α-cristobalite SiO2 (101) with silanol number αOH = 4.9 nm⁻² (single silanols), C atom (in C4H11N2, which has no bond to the surface; bonded to 3 H and C) of reacted N,N'-dimethylacetamidine (turned into C4H11N2 (with H from the slab, with no bond to the surface)), surface coverage 0.61 nm⁻² by r²SCAN+rVV10 (remark: other products may be lower) → length of the C–H bond 1.09 Å, internuclear distance of the carbon-carbon bond 1.49 Å, vertical position with respect to the top non-H surface atom prior to adsorption 1.8 Å